DFT results

- tetragonal rutile SnO2, point defect Si(Sn), charge +1, spin 1/2, about C2v symmetry, nucleus: Sn with 6 O at 2.06 to 2.09 Å, 4.87 Å from the atom with the most spin, mean of 4 alike: PBEsol on HSE06 geometries (remark: the isotropic part lacks core polarization) isotropic ¹¹⁹Sn hyperfine coupling a 17.5 MHz, axial ¹¹⁹Sn hyperfine coupling b (A∥ = a + 2b) -0.26 MHz